Calculated properties

When MnHgPI [P3m1] is calculated with DFT-PBEsol, the average electron speed at the Fermi level is 2.235 10⁵ m/s and the maximum local spin moment is 3.159 Bohr magnetons.

When TlGaBi2 [P4/mmm] is calculated with r²SCAN+rVV10 (remark: doubtful), the average electron speed at the Fermi level is 9.397 10⁵ m/s.

We ran DFT (LDA) on TiS2 [P-3m1] (+1% biaxial strain in the (0001) plane) and found that its average electron speed at the Fermi level is 3.314 10⁵ m/s, its E(ε) − E(0) is 2.031 meV atom⁻¹ and its direction-averaged in-plane stress σip (positive for tension) is 1.891 GPa.

We ran optB88-vdW on Ti2SiGe [P-6m2] (-2.4% biaxial strain in the (0001) plane) and found that its average electron speed at the Fermi level is 2.951 10⁵ m/s and its direction-averaged in-plane stress σip (positive for tension) is -2.528 GPa.